Calculated properties

Within ωB97M-V/C-PCM//B3LYP-D4, the process B(OH)2(NHBH2) + HF → BH2(NH2) + BF(OH)2 in the aqueous phase (1 M in pure H2O, no dissociation, no explicit solvent waters) (remark: ωB97M-V favors borates' fluorination far too much, to judge by measurements) is found to have a Gibbs energy of reaction at 25 °C of -61.8 kJ/mol.
Within RPBE//r2SCAN+rVV10, the reaction H(surface) + HF(g) → F(surface) + H2(g) on Si(111), H-capped at every top Si atom, with F in place of 2.6 H per nm² (1.15 nm² surface cell) (remark: r2SCAN+rVV10 missed its lab check on metals) is found to have a mean reaction energy (from zero up to this coverage) of -0.84 eV and a mean reaction energy (from 0.9 per nm² up to this coverage) of -0.83 eV.
Within one-shot HSE06 on r2SCAN+rVV10 orbitals and geometries, a slab model of the antipolar orthorhombic Pbca HfO2 (100) surface (free-standing, 6 cation layers) (indexing cell 10.0 × 5.2 × 5.0 Å, biaxial strain: +3%, adsorbates: none) (remark: this method missed its lab check; it may have no barrier to the lower form; only metastable; the k-mesh can miss a band edge) is found to have an ionisation energy (from the bulk band edge, mean of both faces) of 8.79 eV.
Within LAK on r2SCAN geometries, an O atom (bonded to 3 In and 1 Zn at 2.06 to 2.20 Å) in amorphous oxide with a metal composition of In:Ga:Zn = 4:2:3 (no defects, quench #5) (remark: such values missed their lab check; a learned potential made the glass) is found to have a quadrupole coupling C_Q of ¹⁷O of -0.97 MHz.
An O atom (bonded to 2 In, 1 Ga and 1 Zn; 3.57 Å from the defect) at an O vacancy (charge +2; the missing O was bonded to 2 In and 1 Zn; nearest metals Zn at 2.0 Å, In at 2.5 Å, In at 2.6 Å, Zn at 2.8 Å and Zn at 3.0 Å) in amorphous InGaZnO4 cooled from the melt at 270 K/ps was studied in LAK on r2SCAN geometries (remark: such values missed their lab check; a learned potential made the glass; includes a lasting rearrangement of the glass), where its quadrupole coupling C_Q of ¹⁷O equals 2.96 MHz.
the gas-phase reaction Zn(C2H5)(hfac) → Zn(C2H5) + hfac (hfac: hexafluoroacetylacetonate) was studied in a collision-limit estimate on CCSD(T)//PBE0-D3(BJ) with Lindemann falloff (remark: not checked against measurements), where its log10 of an upper bound on the rate constant in s⁻¹ (300 °C, in 100 Pa of N2) equals -20.1.
interstitial H in amorphous In-Ga-Zn oxide (In:Ga:Zn = 3:1:1) (charge -1, with H bonded to In at 1.89 Å, In at 1.99 Å, and 2.38 Å from the nearest O) was studied in r²SCAN (remark: a learned potential made the glass; this method's wavenumbers just missed their lab check), where its highest harmonic wavenumber of H equals 1293 cm-1 and its Bader charge of H equals -0.43 e.
bond cleavage in CNH* yielding CN* + H* on ε-TaN(10-11) terminated by N atoms was studied in optB88-vdW//rev-vdW-DF2 (remark: not checked against measurements), where its reaction energy (each species adsorbed separately) equals -0.75 eV.
Within LDA, wurtzite AlN with Sc on 41.7% of the cation sites ((0001) film at 0% biaxial strain, one quasi-random Al28Sc20N48 cell) (remark: not checked against measurements) is found to have a longitudinal sound speed along c at open circuit of 7.99 km/s.
the isolated neutral Y–Bi diatomic system (energy: CM frame, scattering: classical, potential: repulsive part, state: lowest found) was studied in scalar-relativistic r2SCAN (remark: not checked against measurements), where its momentum-transfer cross section (at 100 eV) equals 5.96 Å², its momentum-transfer cross section (at 300 eV) equals 3.72 Å², its momentum-transfer cross section (at 1000 eV) equals 2.09 Å² and its momentum-transfer cross section (at 3000 eV) equals 1.14 Å².
Within rev-vdW-DF2//r2SCAN+rVV10, the reaction Ga* + F* + SiI4(g) → GaI* + SiFI3(g) at a top Ga atom (originally bonded to 3 F and 2 O) on fluorinated β-phase Ga2O3(010) with 11.6 F per square nanometre (1.37 nm² surface cell) (remark: not checked against measurements; the surface is metastable, as it has a lower form) is found to have a reaction energy of the ligand's uptake of -1.25 eV.
TiI4 adsorbed on N/Ti-terminated TiN(100) was studied in rev-vdW-DF2 (remark: an adsorbed state has a lower form, perhaps behind a barrier), where its zero-point energy change on adsorption equals 0.01 eV, its net Bader charge on the adsorbate equals -0.74 e, its work function change on adsorption (one adsorbate per 1.07 nm²) equals 1.50 eV and its highest harmonic wavenumber of the adsorbate equals 293 cm-1.